Calculated properties

Task: estimate the DFT (r2SCAN) result for AuCuGe4P4 in P2/c.
Answer: density of states within about 0.4 eV of the Fermi energy 0.298 states/eV per atom

Task: estimate the DFT (r2SCAN) result for a Fe_{Mn} center in YMnCo4 in F-43m (1 in 4).
Answer: density of states within about 0.4 eV of the Fermi energy 0.861 states/eV per atom, spin polarization near the Fermi level -64.54 %, net spin magnetisation per cell 39.34 μB and maximum local spin moment 3.968 μB

Q: What does hybrid DFT (HSE06) give for a Hf_{Sc} center in ScRhAu2 in P4/mmm (1 in 8)?
A: The density of states within about 0.4 eV of the Fermi energy is 0.172 states/eV per atom.

Task: estimate the DFT (PBEsol) result for a neutral V_{P} center (5-fold site) in Y2Ni4CuP3 in P-4m2 (40-atom cell).
Answer: density of states within about 0.4 eV of the Fermi energy 0.554 states/eV per atom

Q: What does r²SCAN+rVV10 give for an Au_{Pt} center (site 1 of 5) in VPt14Zn in P4/mmm (1 in 28)?
A: The density of states within about 0.4 eV of the Fermi energy is 0.931 states/eV per atom.

Q: What does r²SCAN-L give for MgTi2Sn in P4/mmm?
A: The density of states within about 0.4 eV of the Fermi energy is 0.980 states/eV per atom.

Task: estimate the HISS result for WMo3ReS10 in Cm.
Answer: density of states within about 0.4 eV of the Fermi energy 0.140 states/eV per atom

Q: What does rVV10 give for a neutral V_{Te} center (next to 3 Ta) in ZrTaS2Te2 in P3m1 (24-atom cell)?
A: The density of states within about 0.4 eV of the Fermi energy is 0.449 states/eV per atom.

Task: estimate the hybrid DFT (HSE06) result for a neutral V_{Nb} center in Ti3Nb2 in I4/mmm (25-atom cell).
Answer: density of states within about 0.4 eV of the Fermi energy 0.887 states/eV per atom

Q: What does GAM give for a F_{B} center in HfCo2B2 in I4/mmm (1 in 10)?
A: The density of states within about 0.4 eV of the Fermi energy is 0.644 states/eV per atom.

Task: estimate the hybrid DFT (HSE06) result for ordered Hf1.5Zr1.5AlC in Cm.
Answer: density of states within about 0.4 eV of the Fermi energy 0.449 states/eV per atom

Task: estimate the hybrid DFT (HSE06) result for Ti5Rh3 in Im-3m.
Answer: density of states within about 0.4 eV of the Fermi energy 0.855 states/eV per atom

Task: estimate the DFT (r2SCAN) result for V4MoAl in P4/mmm (remark: doubtful: the average over energy may be far from the value at the Fermi level itself, and can even change the other way).
Answer: density of states within about 0.4 eV of the Fermi energy 0.923 states/eV per atom

Task: estimate the mBEEF result for Ir2ZnGa in Fm-3m (remark: doubtful).
Answer: density of states within about 0.4 eV of the Fermi energy 0.316 states/eV per atom

Q: What does AM05 give for a Li_{Al} center (site 2 of 3) in MoAl5 in P6322 (2.5% Li)?
A: The density of states within about 0.4 eV of the Fermi energy is 0.238 states/eV per atom.

Task: estimate the rev-vdW-DF2 result for a neutral C interstitial in SrPt6Ga4 in P-6m2 (33-atom cell).
Answer: density of states within about 0.4 eV of the Fermi energy 0.377 states/eV per atom